| compound | theory | remark | result |
|---|---|---|---|
| isolated Fe adatom at the A-type step (square microfacet) of Ag(111) | transition-state theory on PBEsol with r²SCAN+rVV10's prefactor | the same calculation in r2SCAN+rVV10 missed its lab check on barriers; only a scale, as the barrier is under 3 kT | rate per path of hopping on the terrace (100 °C) 1.5e+11 s⁻¹; rate per path of hopping on the terrace (250 °C) 3.2e+11 s⁻¹; rate per path of hopping on the terrace (400 °C) 4.9e+11 s⁻¹ |
| isolated Ni adatom at the A-type step (square microfacet) of Au(111) | transition-state theory on r²SCAN+rVV10 | this method missed its lab check on barriers; only a scale, as the barrier is under 3 kT | rate per path of hopping on the terrace (400 °C) 1.2e+11 s⁻¹ |
| a single Au adatom at a close-packed step of V(110) | transition-state theory on RPBE with PBEsol's prefactor | the same calculation in r2SCAN+rVV10 missed its lab check on barriers; the program warned about an electronic state | rate per path of hopping on the terrace (25 °C) 2.2e+07 s⁻¹; rate per path of hopping on the terrace (100 °C) 1.9e+08 s⁻¹; rate per path of hopping on the terrace (250 °C) 2.3e+09 s⁻¹; rate per path of hopping on the terrace (400 °C) 8.9e+09 s⁻¹ |
| single iron adatom at a close-packed step of Pt(100) | transition-state theory on RPBE with r²SCAN+rVV10's prefactor | the same calculation in r2SCAN+rVV10 missed its lab check on barriers | rate per path of hopping on the terrace (25 °C) 1.9e-06 s⁻¹; rate per path of hopping on the terrace (100 °C) 0.0095 s⁻¹; rate per path of hopping on the terrace (250 °C) 160 s⁻¹; rate per path of hopping on the terrace (400 °C) 35000 s⁻¹ |
| isolated Mn adatom at the A-type step (square microfacet) of Rh(111) | transition-state theory on r²SCAN+rVV10 with PBEsol's prefactor | this method missed its lab check on barriers; the slab's magnetism may be an artefact; only a scale, as the barrier is under 3 kT | rate per path of hopping on the terrace (250 °C) 1.9e+11 s⁻¹; rate per path of hopping on the terrace (400 °C) 3.2e+11 s⁻¹ |
| one Mg adatom at the triangular-microfaceted B step of the Pd(111) surface | transition-state theory on PBEsol | the same calculation in r2SCAN+rVV10 missed its lab check on barriers; the program warned about an electronic state | rate per path of hopping on the terrace (25 °C) 1e+11 s⁻¹ |
| a single Cu adatom at a B step (with a triangular microfacet) of Ni(111) | transition-state theory on r²SCAN+rVV10 with RPBE's prefactor | this method missed its lab check on barriers; only a scale, as the barrier is under 3 kT | rate per path of hopping on the terrace (25 °C) 1.6e+11 s⁻¹; rate per path of hopping on the terrace (100 °C) 2.6e+11 s⁻¹; rate per path of hopping on the terrace (250 °C) 4.4e+11 s⁻¹; rate per path of hopping on the terrace (400 °C) 6e+11 s⁻¹ |
| single Mo adatom at a B step (with a triangular microfacet) of fcc Co(111) | transition-state theory on r²SCAN+rVV10 with RPBE's prefactor | this method missed its lab check on barriers; the adatom is metastable, as it's lower once it enters or rearranges the surface; functionals disagree on its spin | rate per path of hopping on the terrace (25 °C) 5.9e+08 s⁻¹; rate per path of hopping on the terrace (100 °C) 3.3e+09 s⁻¹; rate per path of hopping on the terrace (250 °C) 2.4e+10 s⁻¹; rate per path of hopping on the terrace (400 °C) 7e+10 s⁻¹ |